W2Si3C5 (R3m); DFT-PBEsol; calculated bandgap energy 0.00 eV
rhombohedral Li2TaSbO6 (R3), [0001], [11-20] shear strain component = +4.5%; HSE06@PBE; calculated bandgap energy 4.81 eV
alpha-PbO (P4/nmm), +0.75% biaxial strain in the (001) plane; PBE0@PBE; calculated bandgap energy 2.77 eV [experiment: unstrained PbO (litharge (α, tetragonal), P4/nmm): band gap 1.9 eV]
4H-SiC (P63mc), +1.6% uniaxial strain along [1-100]; GW (G0W0@PBE); calculated bandgap energy 2.99 eV [experiment: unstrained SiC (4H, P63mc): band gap 3.3 eV (approximate)]